First-principles data

Within ωB97M-V//r2SCAN+rVV10, the reaction Si-H* + B2H6 → Si-B2H5* + H2 on H-capped silicon (100)-(2×1) surface, one H on each atom of the dimers (slab cell with a surface area of 1.18 nm²) (remark: r2SCAN+rVV10 missed its lab check on barriers; a lower path may exist; other bonds change too) is found to have a reaction barrier from the adsorbed state of 1.82 eV and a transition-state energy relative to the separated reactants of 1.56 eV.

The etch step (*O)2SiF2 + H2S(g) → (*O)SiF2(SH) + *OH (H2S breaking the Si-O back bond) on (0001) face of alpha-quartz SiO2 bearing 9.7 geminal silanols per square nanometer (1.44 nm² slab model) was studied in RPBE//r2SCAN+rVV10 (remark: r2SCAN+rVV10 missed its lab check on barriers; a higher saddle may lie on the way), where its activation energy Ea with respect to the adsorbed reactant state equals 2.42 eV, its transition-state energy relative to the separated reactants equals 2.27 eV and its reverse barrier equals 1.18 eV.